Cs4HFI2 (space group Cmmm, no. 65) / BLYP (remark: doubtful: the cell and its end members may not have kept one structure) / energy of mixing from Cs2FI and Cs2HI in the P4/mbm structure: 2.831 meV/atom